formula, system, theory, remark, electron affinity [eV]
Sn4Se3S5, two-dimensional structure, RPBE+D3, doubtful, 5.13